Calculated properties

Q: What does transition-state theory on HSE06-D3(BJ)//r²SCAN+rVV10 give for the reaction Mo(CO)5* + H2 → Mo(CO)5(H2) (which leaves the surface) on amorphous Si3N4 with 4.3 NH2 and 4.3 NH per nm², carrying the product of Mo(CO)6 → Mo(CO)5* + CO (1.16 nm² cell, gas at 10 Pa) (remark: not checked against measurements; its edge-sharing tetrahedra may be unusually reactive; one patch of a glass that a learned potential made; the slab has a lower form)?
A: The Arrhenius Ea of the reaction from the adsorbed state at 250 °C is 1.02 eV, the log10 of the surface reaction rate constant relative to the adsorbed state, k in s⁻¹, T = 250 °C is 1.9, the log10 of the reverse rate constant in s⁻¹ at 250 °C is 9.3, the EA (Arrhenius) for volatile product desorption at 250 °C is 0.67 eV, the 250 °C desorption rate constant of the gaseous product, as log10(k/s⁻¹) is 11.8 and the log10 of the fraction of impinging molecules that react at 250 °C is -10.7.

Task: estimate the r2SCAN meta-GGA result for the H interstitial at the Σ9 [1-10](114) symmetrical tilt boundary in bcc Mo (one H atom per 0.21 nm² of boundary, pulled along its normal at 0 K with the lateral lattice held, 36-site bicrystal 4.5 Å across at its narrowest with boundaries 14 Å apart, strain counted from the clean bicrystal's length) (remark: not fully relaxed).
Answer: r_void (largest void, to the closest nucleus) at 15% applied strain 2.7 angstrom and largest lateral slip between neighbouring atoms (at 15% strain) 0.6 Å

Task: estimate the r2SCAN meta-GGA result for a Ga atom (bonded to 4 O at 1.82 to 1.88 Å) in amorphous Ga-Zn-O with Ga:Zn = 1:1 (defect-free, quenched sample 2) (remark: such values missed their lab check; a learned potential made the glass).
Answer: gallium-71 quadrupolar coupling C_Q 14.1 MHz and asymmetry ηQ of the quadrupole coupling tensor 0.63

Task: estimate the rev-vdW-DF2 result for substitutional Ag at a top-layer Si site of the Si-terminated IrSi(011) surface (axes b < a < c) (remark: this method missed its lab check on pure metals; reference state: a whole plane shifted sideways, so it may depend on the slab's size).
Answer: E_seg (vs. equivalent site 4.5 Å deep, negative when this site is preferred) -1.62 eV

Q: What does BEEF-vdW on rescaled rev-vdW-DF2 geometries give for As in place of one Si atom 2.7 Å below the Si-terminated hexagonal MoSi2(10-11) surface (remark: the same calculation in rev-vdW-DF2 missed its lab check on pure metals)?
A: The ΔE for host + AsH3(g) → host with As in place of one Si + 3/2 H2(g) + Si(s) is 0.16 eV and the E_seg (vs. equivalent site 4.5 Å deep, negative when this site is preferred) is -0.12 eV.

Task: estimate the rev-vdW-DF2 on r²SCAN+rVV10 geometries result for one Sb atom on free-standing monolayer 1H-WSe2 with one W vacancy (remark: the same calculation in r2SCAN+rVV10 missed its lab check).
Answer: maximum binding energy over all sites, relative to the free atom (positive = bound) 3.58 eV, energy at the top of the pass-through barrier, relative to the atom far from the sheet -1.15 eV, lowest-energy-site energy with respect to an adatom on the pristine monolayer -3.29 eV and energy relative to an adatom on the pristine sheet at the transition state for passing through -0.85 eV

Task: estimate the r2SCAN meta-GGA result for a vacancy of La next to a vacancy of O in rhombohedral LaAlO3 in R-3c (charge -1) (remark: such values missed their lab check, which had only other elements).
Answer: Al 2p ΔBE (initial state, defective minus perfect crystal, 2-atom average at 2.5 Å from the defect center) 0.02 eV, La 3d ΔBE (initial state, defective minus perfect crystal, 2-atom average at 3.1 Å from the defect center) -0.16 eV, defect-induced change in the 3d binding energy of one lanthanum atom 4.2 Å from the center of the defect (initial-state model, relative to the perfect crystal) -0.33 eV, defect-induced change in the 2p binding energy of one aluminum atom 4.3 Å from the center of the defect (initial-state model, relative to the perfect crystal) -0.15 eV and defect-induced change in the 3d binding energy of one lanthanum atom 6.6 Å from the center of the defect (initial-state model, relative to the perfect crystal) -0.27 eV

Q: What does binary-encounter-Bethe (BEB) theory on Hartree-Fock orbitals with an ωB97M-V threshold give for gaseous Zr(MeCp)Me (name: methyl(methylcyclopentadienyl)zirconium) (remark: not checked against measurements; Hartree-Fock's electronic state may differ from DFT's)?
A: The total electron ionization cross section at 8 eV is 0.797 Å², the total electron ionization cross section at 10 eV is 1.93 Å², the total electron ionization cross section at 12 eV is 3.55 Å², the total electron ionization cross section at 15 eV is 5.92 Å², the total electron ionization cross section at 20 eV is 10.5 Å² and the total electron ionization cross section at 30 eV is 16.8 Å².

Q: What does r2SCAN meta-GGA give for N vacancy close to the Si(001)/Si2N2O interface (1.4 Å into the amorphous Si2N2O from interface 1, total charge +1, reaction: among the atoms of the N vacancy + H2, a step that breaks N-Si, Si-Si and H-H and forms Si-H and Si-H) (remark: one path at one site in one model; a more direct path may be much lower; only H's modes are counted; not checked against measurements)?
A: The change in forward barrier height due to zero-point energy, for hydrogen is -0.033 eV, the ΔE_ZPE‡ (forward, D) is -0.023 eV, the ZPE(transition state) − ZPE(final state) for hydrogen is -0.087 eV, the zero-point vibrational energy correction to the reverse activation barrier, deuterium isotope is -0.062 eV, the ZPE correction to the reaction energy (H) is 0.055 eV and the zero-point vibrational energy (ZPVE) correction to the energy of reaction, deuterium case is 0.039 eV.

Q: What does LAK ΔSCF on r²SCAN geometries give for a Ga atom (with a share of the trapped electrons; neighbours O at 1.85, 1.94 and 1.97 Å; nearest metal Ga at 2.58 Å; 1.32 Å from the defect) at an O vacancy (charge 0; the missing O was bonded to 2 Ga and 1 Zn; nearest metals Ga at 1.3 Å, Ga at 1.3 Å, Zn at 3.0 Å, Zn at 3.0 Å and Zn at 3.5 Å) in amorphous In-Ga-Zn oxide (In:Ga:Zn = 1:3:6) (remark: not checked against measurements; a learned potential made the glass; includes a lasting rearrangement of the glass)?
A: The XPS chemical shift ΔEb of the Ga 2p level relative to its mean in the defect-free film is -0.43 eV.

Q: What does LAK on r²SCAN geometries give for an O atom (bonded to 3 In and 1 Zn; 3.04 Å from the defect) at an O vacancy holding one H (charge +1; as H on metal; the missing O was bonded to 2 Ga and 1 Zn; nearest metals Ga at 1.8 Å, Zn at 2.1 Å, Ga at 2.3 Å, Zn at 2.9 Å and In at 3.2 Å) in amorphous In-Ga-Zn-O (In:Ga:Zn = 2:1:2) (remark: such values missed their lab check; a learned potential made the glass)?
A: The ¹⁷O quadrupole coupling constant (C_Q) is 3.21 MHz.

Q: What does r²SCAN + SOC give for Lu3Cu4Ge4 in Immm (r2SCAN structure, axes a < b < c)?
A: The ballistic conductance per unit area across the (111) plane is 0.290 ×10¹⁵ S/m².

Q: What does r2SCAN meta-GGA give for an In atom (bonded to 5 O at 2.06 to 2.27 Å) in amorphous In-Ga-Zn-O (In:Ga:Zn = 5:1:3) (defect-free, quenched sample 2) (remark: such values missed their lab check, which had only other elements; a learned potential made the glass)?
A: The ¹¹⁵In quadrupole coupling C_Q (eQV_zz/h) is 216 MHz and the asymmetry ηQ of the quadrupole coupling tensor is 0.52.

Task: estimate the HSE06 hybrid DFT result for interstitial N next to interstitial N in wurtzite GaN in P63mc (in its lowest form at each charge) (remark: not checked against measurements).
Answer: change in defect formation energy at -1.5% volumetric strain under hydrostatic deformation, charge state +2, Fermi level at the VBM 392 meV, change in defect formation energy at +1.5% volumetric strain under hydrostatic deformation, charge state +2, Fermi level at the VBM -380 meV, change in defect formation energy at -2% biaxial strain in the (001) plane for charge state +2, with the Fermi level at the VBM 1301 meV, change in defect formation energy at +2% biaxial strain in the (001) plane for charge state +2, with the Fermi level at the VBM -953 meV, change in defect formation energy at -1% strain under uniaxial stress along [100] for charge state +2, most favorable orientation, Fermi level at the VBM 155 meV and change in defect formation energy at +1% strain under uniaxial stress along [100] for charge state +2, most favorable orientation, Fermi level at the VBM -208 meV

Q: What does ωB97M-V//r²SCAN+rVV10 give for dichlorodimethylsilane adsorbed on amorphous SiO2 with 4.1 OH per nm² (1.45 nm² cell) (remark: not checked against measurements; one patch of a glass that a learned potential made; the slab has a lower form)?
A: The energy of molecular adsorption, with negative values meaning bound is -0.82 eV.

Task: estimate the PBE0-D3(BJ)//ωB97X-D3(BJ) result for gaseous tBu (name: tert-butyl radical) (remark: not checked against measurements).
Answer: first vertical ionization energy 7.15 eV